A neutral N interstitial in Nb2Ti5HfN8 (space group I4/mmm, no. 139) (simulation box of 32 atoms) was studied in HSE06, where its mean density of states in a window of roughly ±0.4 eV centred on EF equals 0.323 states/eV per atom. Within BEEF-vdW, an As-for-Ge substitution in ScGe (space group Cmcm, no. 63) (12.5% As doping) is found to have a mean density of states in a window of roughly ±0.4 eV centred on EF of 0.497 states/eV per atom. Within rev-vdW-DF2, the (100) face of TeSe5 (space group C2, no. 5) (21.1 Å thin film) is found to have an E_vac − E_CBM of 5.18 eV. Sr2Sn2ZnCdSb4 (space group Cm) was studied in PET-OMat-S (machine-learned potential), where its polycrystalline shear modulus in the Voigt-Reuss-Hill approximation equals 17.69 GPa, its isotropic Young's modulus in the Voigt–Reuss–Hill (VRH) scheme equals 45.28 GPa, its ω_max(Γ) of the simulation cell equals 137.8 cm^-1, its E_mix (ref. SrSnZnSb2 and SrSnCdSb2, both Cmc21) equals 1.842 meV atom⁻¹, its Hill-averaged Poisson ratio equals 0.280 and its isotropic aggregate VP equals 3.156 km s⁻¹. AlGaIn3AsSb4 (space group Pm, no. 6) was studied in PET-OMat-S+D3(BJ) (machine-learned potential), where its mean atomic volume equals 31.2 A^3/atom. NaK2I3 (space group Immm, no. 71) was studied in PBEsol, where its electron band mass equals 0.30 m_0. Within r2SCAN, a neutral Fe vacancy in ScRuFe2C (space group P4/mmm) (30-atom cell, from the pure elements) is found to have a defect formation enthalpy ΔHf of 0.76 eV. A neutral vacant Ta site in SnFe3Ta2 (space group P6_3/mmc, no. 194) (pure-element reservoirs, 36-atom supercell) was studied in SevenNet-0 (machine-learned potential), where its defect formation enthalpy ΔHf equals 1.74 eV. Within PET-OMat-S (machine-learned potential), Ga8P4AsNSb2 (space group Cm, no. 8) is found to have a polycrystalline shear modulus in the Voigt-Reuss-Hill approximation of 32.16 GPa, an isotropic Young's modulus in the Voigt–Reuss–Hill (VRH) scheme of 82.48 GPa, an ω_max(Γ) of the simulation cell of 504.2 cm^-1, an E_mix (ref. Ga4P2AsSb and Ga4P2NSb, both P3m1) of -5.034 meV atom⁻¹, a Hill-averaged Poisson ratio of 0.282 and an empirically predicted hardness HV of 4.857 GPa. Within HSE06, Zn substituting for Al in Mo3Al2C (space group P4132) (1 in 16) (remark: doubtful: the cells may differ in a second way, such as a distortion that only some of them made, so their differences needn't come from the stated change) is found to have a mean density of states in a window of roughly ±0.4 eV centred on EF of 0.450 states/eV per atom. Within PET-OMat-S (machine-learned potential), TaAlN2 (space group P3m1) is found to have an elastic modulus C44 of 101.3 GPa, a Hill-averaged Poisson ratio of 0.301, an isotropic aggregate VP of 6.510 km s⁻¹, a shear sound speed (polycrystalline) of 3.471 km s⁻¹ and a ΘD (elastic) of 506.0 K. A neutral vacant Ge site in Co7Ti4Ge6 (space group Im-3m, no. 229) (pure-element reservoirs, 34-atom supercell) was studied in PET-OMat-S (machine-learned potential), where its defect formation enthalpy ΔHf equals 2.56 eV.